[r2SCAN] Sr2MnGaO5 (Ima2): mass that the first step gives off as O2 = 3.4 %
[r2SCAN] Cu2NiF9 (P321): density = 4.29 g/cm³, energy above competing phases = 80 meV/atom, cohesive energy = 3.37 eV/atom
[HSE06 with spin-orbit coupling] Pb4Se3S (P4/mmm): computed band gap = 0.1 eV
[r2SCAN] Ta3B2 (P4/mbm), (001) slab: surface energy = 3.8 J/m2